Relaxed structures from a DFT study of SiCl2SiCl3 adsorbed on Si-terminated HfSi(210) (axes b < c < a)

They can include metastable forms and reference structures, such as a clean host or a free molecule. Learned potentials proposed many of the starting structures, and made any amorphous part.

A slab (Cl5Hf24Si26), relaxed in rev-vdW-DF2 with the first 20 atoms held:
55
Lattice="11.48 0 0 -4.7718 9.3161 0 0 0 25" pbc="T T F"
Si 0.788 1.233 6
Si 4.815 4.577 6
Si -1.598 5.891 6
Si 2.429 9.235 6
Hf 9.566 1.217 6.156
Hf 3.223 2.393 6.156
Hf 7.18 5.875 6.156
Hf 0.837 7.051 6.156
Hf 6.514 2.595 6.669
Hf 0.172 3.771 6.669
Hf 4.129 7.253 6.669
Hf -2.214 8.428 6.669
Si 4.923 0.411 6.825
Si 8.95 3.754 6.825
Si 2.537 5.069 6.825
Si 6.564 8.412 6.825
Si 2.329 3.303 8.543
Si 7.395 4.618 8.543
Si -0.057 7.961 8.543
Si 5.009 9.276 8.543
Hf 4.693 4.624 8.745
Hf 0.739 1.119 8.758
Hf -1.648 5.77 8.755
Hf 2.307 9.265 8.765
Hf 4.028 1.336 9.221
Hf 9.189 2.476 9.233
Hf 6.795 7.146 9.238
Hf 1.649 6.005 9.253
Si -2.312 8.422 9.346
Si 6.462 2.512 9.38
Si 0.072 3.777 9.384
Si 4.077 7.182 9.415
Si 4.916 3.307 11.21
Hf 2.233 3.359 11.18
Hf 7.37 4.534 11.155
Hf -0.134 8.026 11.181
Hf 4.992 9.218 11.189
Si -0.132 2.098 11.34
Si -2.523 6.756 11.321
Si 2.58 7.999 11.384
Hf 1.596 0.106 11.617
Hf 6.735 1.283 11.771
Hf -0.809 4.77 11.757
Hf 4.402 5.869 11.805
Si 3.963 1.229 12.03
Si 9.079 2.53 11.993
Si 6.685 7.265 12.001
Si 1.613 5.883 12.068
Si 6.807 4.189 13.622
Cl 6.493 2.109 14.396
Cl 4.86 5.059 14.376
Cl -1.121 4.928 14.469
Si 8.34 5.034 15.284
Cl -3.392 7.059 15.598
Cl 8.535 4.102 17.111

A slab (Cl5Hf24Si26), relaxed in rev-vdW-DF2 with the first 20 atoms held:
55
Lattice="11.48 0 0 -4.7718 9.3161 0 0 0 25" pbc="T T F"
Si 0.788 1.233 6
Si 4.815 4.577 6
Si -1.598 5.891 6
Si 2.429 9.235 6
Hf 9.566 1.217 6.156
Hf 3.223 2.393 6.156
Hf 7.18 5.875 6.156
Hf 0.837 7.051 6.156
Hf 6.514 2.595 6.669
Hf 0.172 3.771 6.669
Hf 4.129 7.253 6.669
Hf -2.214 8.428 6.669
Si 4.923 0.411 6.825
Si 8.95 3.754 6.825
Si 2.537 5.069 6.825
Si 6.564 8.412 6.825
Si 2.329 3.303 8.543
Si 7.395 4.618 8.543
Si -0.057 7.961 8.543
Si 5.009 9.276 8.543
Hf 4.7 4.596 8.745
Hf -1.621 5.765 8.746
Hf 2.315 9.263 8.737
Hf 0.735 1.121 8.769
Hf 4.03 1.356 9.222
Hf 6.784 7.139 9.204
Hf 9.196 2.483 9.255
Hf 1.65 5.992 9.262
Si 6.477 2.502 9.393
Si 0.089 3.768 9.412
Si 4.087 7.156 9.407
Si -2.323 8.446 9.352
Hf -0.164 7.996 11.102
Hf 2.268 3.349 11.213
Hf 7.403 4.51 11.184
Si -2.578 6.722 11.152
Si 2.587 7.955 11.218
Hf 5.026 9.182 11.179
Si 4.988 3.308 11.303
Si -0.112 2.075 11.396
Hf 1.638 0.059 11.759
Hf 6.755 1.16 11.778
Hf -0.827 4.792 11.768
Hf 4.4 5.865 11.891
Si 4.01 1.232 12.003
Si 9.062 2.502 12.045
Si 6.713 7.183 11.978
Si 1.625 5.917 12.213
Si -0.932 7.525 13.504
Cl 6.945 0.04 14.248
Cl -1.385 5.437 14.26
Cl 4.53 5.628 14.256
Si 1.308 7.293 14.288
Cl -2.608 8.595 14.432
Cl 1.772 6.727 16.235

A slab (Cl5Hf24Si26), relaxed in rev-vdW-DF2 with the first 20 atoms held:
55
Lattice="11.48 0 0 -4.7718 9.3161 0 0 0 25" pbc="T T F"
Si 0.788 1.233 6
Si 4.815 4.577 6
Si -1.598 5.891 6
Si 2.429 9.235 6
Hf 9.566 1.217 6.156
Hf 3.223 2.393 6.156
Hf 7.18 5.875 6.156
Hf 0.837 7.051 6.156
Hf 6.514 2.595 6.669
Hf 0.172 3.771 6.669
Hf 4.129 7.253 6.669
Hf -2.214 8.428 6.669
Si 4.923 0.411 6.825
Si 8.95 3.754 6.825
Si 2.537 5.069 6.825
Si 6.564 8.412 6.825
Si 2.329 3.303 8.543
Si 7.395 4.618 8.543
Si -0.057 7.961 8.543
Si 5.009 9.276 8.543
Hf 0.739 1.109 8.755
Hf 4.691 4.609 8.765
Hf -1.642 5.774 8.758
Hf 2.306 9.27 8.753
Hf 9.183 2.487 9.235
Hf 1.645 6 9.24
Hf 6.803 7.13 9.195
Hf 4.031 1.345 9.256
Si 0.079 3.764 9.348
Si 6.458 2.522 9.399
Si 4.073 7.172 9.393
Si -2.314 8.44 9.397
Hf 2.25 3.362 11.19
Hf 7.393 4.541 11.174
Hf -0.136 8.021 11.187
Hf 4.981 9.19 11.156
Si -0.137 2.092 11.311
Si -2.491 6.746 11.337
Si 2.552 7.987 11.3
Si 4.962 3.345 11.375
Hf -0.778 4.755 11.624
Hf 1.561 0.088 11.794
Hf 6.773 1.243 11.77
Hf 4.359 5.936 11.787
Si 6.716 7.138 11.88
Si 9.076 2.588 12.004
Si 3.971 1.224 12.07
Si 1.594 5.889 12.066
Si 5.249 8.827 13.684
Cl 6.768 0.881 14.447
Cl 4.579 6.781 14.43
Cl -4.158 9.22 14.475
Si 8.753 0.698 15.353
Cl 9.377 2.637 15.677
Cl 3.542 9.181 17.186

A slab (Cl5Hf24Si26), relaxed in rev-vdW-DF2 with the first 20 atoms held:
55
Lattice="11.48 0 0 -4.7718 9.3161 0 0 0 25" pbc="T T F"
Si 0.788 1.233 6
Si 4.815 4.577 6
Si -1.598 5.891 6
Si 2.429 9.235 6
Hf 9.566 1.217 6.156
Hf 3.223 2.393 6.156
Hf 7.18 5.875 6.156
Hf 0.837 7.051 6.156
Hf 6.514 2.595 6.669
Hf 0.172 3.771 6.669
Hf 4.129 7.253 6.669
Hf -2.214 8.428 6.669
Si 4.923 0.411 6.825
Si 8.95 3.754 6.825
Si 2.537 5.069 6.825
Si 6.564 8.412 6.825
Si 2.329 3.303 8.543
Si 7.395 4.618 8.543
Si -0.057 7.961 8.543
Si 5.009 9.276 8.543
Hf 2.3 9.275 8.743
Hf 0.741 1.112 8.753
Hf 4.689 4.614 8.751
Hf -1.647 5.771 8.764
Hf 4.027 1.347 9.217
Hf 9.176 2.48 9.25
Hf 1.646 5.999 9.23
Hf 6.794 7.146 9.245
Si 6.46 2.521 9.398
Si 0.077 3.765 9.351
Si 4.069 7.184 9.351
Si -2.311 8.425 9.382
Hf 2.253 3.362 11.166
Hf 7.389 4.54 11.188
Hf -0.141 8.012 11.231
Hf 5.007 9.187 11.184
Si -0.136 2.086 11.322
Si 4.977 3.338 11.341
Si 2.588 7.964 11.288
Si -2.532 6.741 11.356
Hf -0.779 4.756 11.637
Hf 4.354 5.898 11.623
Hf 1.588 0.097 11.746
Hf 6.744 1.22 11.792
Si 3.955 1.27 11.961
Si 9.073 2.557 12.045
Si 1.632 5.848 12.034
Si 6.651 7.167 12.037
Si 0.196 8.599 13.817
Cl 6.678 0.837 14.309
Cl 1.433 0.082 14.376
Si 3.425 0.613 15.128
Cl 3.437 2.684 15.207
Cl 0.809 7.214 15.315
Cl 3.268 0.012 17.094

A slab (Cl5Hf24Si26), relaxed in rev-vdW-DF2 with the first 20 atoms held:
55
Lattice="11.48 0 0 -4.7718 9.3161 0 0 0 25" pbc="T T F"
Si 0.788 1.233 6
Si 4.815 4.577 6
Si -1.598 5.891 6
Si 2.429 9.235 6
Hf 9.566 1.217 6.156
Hf 3.223 2.393 6.156
Hf 7.18 5.875 6.156
Hf 0.837 7.051 6.156
Hf 6.514 2.595 6.669
Hf 0.172 3.771 6.669
Hf 4.129 7.253 6.669
Hf -2.214 8.428 6.669
Si 4.923 0.411 6.825
Si 8.95 3.754 6.825
Si 2.537 5.069 6.825
Si 6.564 8.412 6.825
Si 2.329 3.303 8.543
Si 7.395 4.618 8.543
Si -0.057 7.961 8.543
Si 5.009 9.276 8.543
Hf 4.693 4.606 8.741
Hf 0.735 1.116 8.77
Hf -1.641 5.767 8.758
Hf 2.3 9.268 8.752
Hf 4.026 1.35 9.229
Hf 1.642 5.996 9.224
Hf 6.794 7.144 9.227
Hf 9.184 2.487 9.252
Si 4.067 7.176 9.347
Si 6.457 2.518 9.359
Si 0.078 3.768 9.403
Si -2.307 8.428 9.379
Hf 2.266 3.309 11.178
Hf 7.382 4.518 11.181
Hf -0.14 7.985 11.212
Hf 5.004 9.177 11.183
Si 4.969 3.31 11.338
Si -2.554 6.731 11.271
Si 2.593 7.966 11.341
Si -0.142 2.078 11.362
Hf 6.749 1.222 11.631
Hf 4.375 5.885 11.607
Hf 1.6 0.09 11.747
Hf -0.792 4.783 11.811
Si 4.014 1.21 12.027
Si 1.697 5.805 11.974
Si 6.66 7.158 12.016
Si 9.043 2.515 12.057
Si -0.184 7.432 13.803
Cl -1.064 5.358 14.334
Cl 1.365 -0.001 14.418
Cl 1.467 7.378 15.133
Si -1.538 8.677 15.344
Cl 4.152 1.153 15.799
Cl -2.193 7.816 17.095
